Simulation summary

At the AM05 level, Li8Cu (space group I4/mmm, No. 139) shows a lowest ω_opt(Γ) (< 0 if imaginary) of 129.1 cm⁻¹.